DFT-r2SCAN run on trigonal Y3Ir2 intermetallic (P-3m1, trigonal) finished: mean interband ε2 from 800 to 2500 nm = 20